Calculated properties

- Nb6MoPt in Pm-3, #200: PET-OMat-S (machine-learned potential) volume 17.8 A^3/atom